Compound  Space group  Case  Theory  Remark  Result
orthorhombic Rh2SrB2  Fddd  substitutional O impurity at the B site (O_B), site fraction 1/12  r²SCAN  -  DOS within ~0.4 eV of EF 0.267 states/eV per atom
Ta14AuS2  R-3  N substituting for S, 1 in 4  PBEsol  -  DOS within ~0.4 eV of EF 0.714 states/eV per atom
monoclinic Pt2La3Si4  C2/m  neutral Si self-interstitial (Si_i), cell size N_atoms = 27  HSE06  -  DOS within ~0.4 eV of EF 0.415 states/eV per atom
PtAu4Ag  Cmc21  neutral Ag-on-Pt antisite, 36-atom cell  r²SCAN+SOC  -  DOS within ~0.4 eV of EF 0.333 states/eV per atom
NiAs-type NiS  -  substitutional P impurity at the S site (P_S), doped with 5.56% phosphorus and biaxially strained by -1.5% in the (0001) plane  LDA  -  DOS within ~0.4 eV of EF 0.650 states/eV per atom
Au3Cu5  Cmmm  Ag substituting for Cu (site 1 of 3), 1 in 20  r²SCAN  -  DOS within ~0.4 eV of EF 0.276 states/eV per atom
trigonal Ir7Ru9  P3m1  substitutional Au impurity at the Ru site (Au_Ru) (site 8 of 9), doped with 11.1% gold  PBEsol  -  DOS within ~0.4 eV of EF 0.900 states/eV per atom
orthorhombic Al8Cu3Ag2  Cmmm  substitutional Pt impurity at the Ag site (Pt_Ag), site fraction 1/4  HSE06  -  DOS within ~0.4 eV of EF 0.221 states/eV per atom
monoclinic AgRuO4  C2/c  neutral vacant Ru site (Va_Ru), cell size N_atoms = 24  PBEsol  doubtful: the average over energy may be far from the value at the Fermi level itself, and can even change the other way  DOS within ~0.4 eV of EF 0.571 states/eV per atom
Sr2RuRhSi2  P-4m2  -  rev-vdW-DF2  -  DOS within ~0.4 eV of EF 0.535 states/eV per atom
cubic FeV3  Pm-3n  substitutional Cr impurity at the Fe site (Cr_Fe), site fraction 1/8  r²SCAN  -  DOS within ~0.4 eV of EF 0.829 states/eV per atom
tetragonal NbTiBa2O6  P4/mmm  neutral O self-interstitial (O_i), cell size N_atoms = 30  r²SCAN  -  DOS within ~0.4 eV of EF 0.131 states/eV per atom
β-MnO2  P42/mnm  substitutional Fe impurity at the Mn site (Fe_Mn), site fraction 1/8  rMS-RPBEl  -  DOS within ~0.4 eV of EF 0.085 states/eV per atom; spin polarization near the Fermi level 28.28 %; total spin magnetic moment of the cell 0.998 μB; largest on-site spin moment 2.659 μB
trigonal Al2NbZr3C2  P3m1  -  mBEEF  -  DOS within ~0.4 eV of EF 0.357 states/eV per atom
trigonal Ga6Hf10C  P-31m  neutral Ga self-interstitial (Ga_i), cell size N_atoms = 34  MS-B86bl  -  DOS within ~0.4 eV of EF 0.688 states/eV per atom
orthorhombic ZnCu2GeS2Te2  Fmm2  substitutional Bi impurity at the Ge site (Bi_Ge), site fraction 1/4  HSEsol  -  DOS within ~0.4 eV of EF 0.209 states/eV per atom